Calculated properties

Task: estimate the HSE06 result for the C self-interstitial paired with the C self-interstitial (C_{i}–C_{i}) in 4H-silicon carbide.
Answer: pair binding energy (Fermi energy at the valence band edge, positive means attraction) 1.33 eV, pair binding energy (Fermi energy at mid-gap, positive means attraction) 5.38 eV, pair binding energy (Fermi energy at the conduction band edge, positive means attraction) 3.46 eV and pair binding energy (neutral defects, positive means attraction) 5.38 eV

Task: estimate the r²SCAN with HSE06 band edges result for a H interstitial (H_{i}) in SrCuScSe2S (Cmcm).
Answer: (−1/+1) level relative to the valence band maximum 1.13 eV and (−1/+1) level's depth below the conduction band minimum 0.48 eV

Q: What does r2SCAN give for the (100) surface of LaMg3 (Fm-3m) (ending in 2 Mg over LaMg)?
A: The workfunction is 3.36 eV.

Q: What does r²SCAN with HSE06 band edges give for a missing Hg atom (v_{Hg}) in HgCdO2 (R-3m) (remark: further charges may be stable)?
A: The (+1/+2) level relative to the valence band maximum is 0.47 eV, the (+1/+2) level's depth below the conduction band minimum is 1.45 eV, the (−2/+1) level relative to the valence band maximum is 1.76 eV and the (−2/+1) level's depth below the conduction band minimum is 0.16 eV.

Q: What does r2SCAN give for an isolated Ag solute atom in hafnium indium carbide MAX phase (remark: it replaces In)?
A: The enthalpy of solution at saturation is 0.63 eV and the volume change is -0.6 Å³ per solute atom.

Task: estimate the r2SCAN result for a SnV4S8(100) slab (F-43m) (2 S termination above 2 S and 2 V).
Answer: shift of the outer S atoms toward the vacuum, relative to the slab midplane 0.03 Å

Task: estimate the r2SCAN result for an YbPdAl(100) slab (Pnma) (Yb termination above Al).
Answer: workfunction 2.73 eV

Q: What does r²SCAN with HSE06 band edges give for an O-on-Si antisite (O_{Si}) in Ca3SiO (Pnma) (remark: further charges may be stable)?
A: The ZPL (h⁺ capture at q = 0) is 0.39 eV, the reorganization energy for hole capture by the q = 0 defect is 0.31 eV, the average phonon energy for hole capture in charge state 0 is 37 meV, the lower bound on the Huang–Rhys factor S for hole capture in charge state 0 is 8.3 and the classical hole capture barrier from the configuration coordinate diagram (initial charge 0) is 0.01 eV.

Q: What does HSE06 give for the (121) surface plane of vysotskite (palladium sulfide) (P42/m) (S termination above S and Pd, from the bulk band edges)?
A: The E_vac − E_VBM is 6.36 eV.

Task: estimate the r²SCAN+U result for a GaMoF6(0001) slab (R-3) (a half layer of Ga termination above 3 F).
Answer: energy of occupied surface states above the valence band maximum 0.78 eV, E_CBM − ESS (lowest unoccupied surface state) 1.94 eV and directionally averaged tensile surface stress 0.2 N/m

Task: estimate the HSE06 result for a Ba3SrNb2O9(10-10) slab (P63/m) (2 Ba (out of Ba2Nb2) termination above 2 O, O, O, 2 Nb (out of Ba2Nb2) and 2 O, from the bulk band edges).
Answer: conduction band minimum below the vacuum level -0.37 eV

Q: What does r²SCAN with HSE06 band edges give for Mg vacancy in MgS (F-43m)?
A: The photoluminescence linewidth at 300 K for recombination of a conduction-band electron with the defect in charge state -1 is 0.47 eV.